[DFT-r2SCAN] Tb3InN in Pm-3m: highest mode slope = 8.0 cm-1/GPa, highest mode Gruneisen parameter = 1.87, least Gruneisen parameter of modes from 50 cm-1 = 0.6, bulk modulus = 93 GPa
[r2SCAN+rVV10] MgZnSnSe4 in I-4, at T = 300 K: lattice thermal conductivity = 4.9 W/(m K), isotopically pure lattice thermal conductivity = 5.1 W/(m K), lattice thermal conductivity in 100 nm grains = 2.7 W/(m K), lattice thermal diffusivity = 3.3 mm²/s, isochoric heat capacity = 1.48 MJ/(m³ K), heat capacity weighted anharmonic linewidth percent of frequency = 1.1
[DFT-r2SCAN] bixbyite In2O3 in Ia-3: electron Frohlich coupling = 0.872, electron polaron binding = 61 meV, electron polaron mass = 0.24 m_e, hole Frohlich coupling = 5.29, mean longitudinal polar phonon = 69 meV
[DFT-r2SCAN] Y2Sc2O in P4/mmm: plasma energy (a) = 3.2 eV, plasma energy (c) = 3.7 eV
[DFT-r2SCAN] Ac3O4I in P4/mmm: mean on site force constant (Ac) = 202 N/m, mean on site force constant (O) = 123 N/m, mean on site force constant (I) = 26 N/m
[DFT-r2SCAN] Ca2PdO4 in Pbam: rms displacement along one axis at 298 K (Ca) = 0.076 Å, rms displacement along one axis at 298 K (Pd) = 0.055 Å, rms displacement along one axis at 298 K (O) = 0.075 Å
[DFT-r2SCAN] half-Heusler ThNiSn, Th 4f photoelectron line, reference: thorium, in space group 225: binding energy from the valence band top = 333.38 eV, binding energy shift = 0.28 eV, initial state part of the shift = -0.37 eV, screening part of the shift = 0.66 eV
[DFT-HSE06] namansilite (NaMnSi2O6): electronic permittivity = 3.19, refractive index = 1.78, birefringence = 0.118, reflectance below the gap = 0.079, electronic polarisability = 10.7 Å³ per formula unit; vs experimental value: refractive index 1.835 (namansilite (pyroxene), at 589 nm, greatest principal value, natural mineral)